Computed values

With r²SCAN, we obtain for the (Ba_Hf–N_O) defect complex in monoclinic hafnium(IV) oxide (most favourable atomic arrangement for each defect charge) (remark: not checked against measurements) a lowest eigenvalue of the elastic dipole tensor in charge state -1, with the Fermi level at the VBM (positive for lattice expansion) of 20.8 eV, an intermediate principal value of the force dipole tensor (elastic dipole, positive for dilation of the crystal) in the -1 charge state, E_F at the valence band top of 24.1 eV and a largest eigenvalue of the defect force-dipole tensor at charge -1, with the Fermi level at the valence band edge (positive when the defect expands the lattice) of 35.4 eV.